## KNbO3 (P4mm)
DFT-r2SCAN results
a_cubic (r2SCAN): 3.996 angstrom
frequency of the lowest infrared-active mode in r2SCAN: -214 cm⁻¹, negative if imaginary
depth of the deepest polar potential well (r2SCAN): 43.6 meV per formula unit
polarization at the double-well minimum (r2SCAN): 50.8 μC cm⁻²
r2SCAN effective charge Z* of the polar mode: 11.86 e

## tetragonal barium metatitanate
DFT-r2SCAN results
a_cubic (r2SCAN): 3.994 angstrom
frequency of the lowest infrared-active mode in r2SCAN: -225 cm⁻¹, negative if imaginary
depth of the deepest polar potential well (r2SCAN): 41.7 meV per formula unit
polarization at the double-well minimum (r2SCAN): 46.4 μC cm⁻²
r2SCAN effective charge Z* of the polar mode: 9.93 e